Simulation summary

At the MACE-MPA-0 (machine-learned potential) level, the neutral Pt vacancy (next to 3 Se and 3 Te) in monoclinic PtSeTe (C2/m) (36-atom supercell, referenced to the pure elements) (remark: doubtful: it includes the strain energy of another functional's geometry) shows a ΔE<sub>f</sub> of 1.57 eV.

At the rev-vdW-DF2 level, monoclinic Sc<sub>6</sub>SiGe<sub>2</sub>Br<sub>6</sub> (C2/m) shows an atomic volume of 24.3 A^3/atom.

According to LDA, the (001) surface of anti-B-sesquioxide-type Mg3N2 (C2/m) (10.6 Å film) (remark: doubtful: it includes the strain energy of another functional's geometry) has a specific surface energy of 2.43 J/m^2.

At the LDA level, a (100) slab of tetragonal In<sub>3</sub>Zn<sub>2</sub> (P4/mbm) (14.4 Å thick film) shows a specific surface energy of 0.81 J/m^2.